P4/mbm Mo3B2(100) on Fdd2 Ba3P4(110)
functional: r²SCAN+rVV10
closest atomic contact across the interface: 2.34 Å
interface dipole potential: 1.43 eV

GaN/AlGaN (Al fraction 0.5), strained to Al0.1875Ga0.8125N (0001)
functional: HSE06+SOC
remark: this method failed a lab check: barrier for holes
valence band step from the second layer to the first layer: 0.381 eV

P63/mmc Zr(10-10) on Fm-3m ScN(100)
functional: r²SCAN+rVV10
closest atomic contact across the interface: 2.14 Å
interface dipole potential: 0.76 eV

I-42d ZnSiAs2(110) on P-4m2 InGaP2(100) [zincblende (110)]
functional: r²SCAN+rVV10
W_sep: 1.81 J/m2
minimum atom–atom separation across the interface: 2.28 Å
interface dipole energy: -0.06 eV

AlGaN (Al fraction 0.4375)/AlGaN (Al fraction 0.625), strained to AlN (0001)
functional: HSE06+SOC
conduction band step from the first layer to the second layer: 0.274 eV
calculated bandgap of the first layer: 4.265 eV
calculated bandgap of the second layer: 4.692 eV

ScRh3(111) [Pm-3m]/PtS2(0001) [P-3m1]
functional: r²SCAN+rVV10
remark: this method failed a lab check: work of separation
W_sep: 2.05 J/m2

Al_Si at the TiSi(001)/Si(111) interface, 1.95×10¹⁴ cm⁻²
functional: HSE06 hybrid DFT
remark: a nearly equal site gives another shift; an idealized interface; the same calculation in r2SCAN failed its lab check
electron injection barrier at the contact: 0.82 eV
Schottky barrier height to p-type material, φ_Bp: 0.33 eV

interface between Cu3Se2 and Si(110)
functional: r2SCAN meta-GGA
interfacial energy: 0.42 J/m2

a-ZrO2–Sr3Mo interface
functional: r2SCAN meta-GGA
remark: a learned potential made the glass; this method failed a lab check: effective work function on HfO₂
effective work function (EWF): 3.596 eV

RuO2(101) [P42/mnm]/Cr3C(010) [Pnma]
functional: r²SCAN+rVV10
W_sep: 5.75 J/m2
closest atomic contact across the interface: 1.86 Å
work function of the film minus that of the substrate: 0.61 eV

a-HfSiO4–crystalline TaN interface, with 2 O/nm² at the interface
functional: r²SCAN with HSE06 band edges
remark: a learned potential made the glass; doubtful
p-type SBH: 3.137 eV

Cmmm Nb5B6(010) on P4/nmm LaSF(001)
functional: r²SCAN+rVV10
closest atomic contact across the interface: 2.46 Å
interface dipole potential: -0.40 eV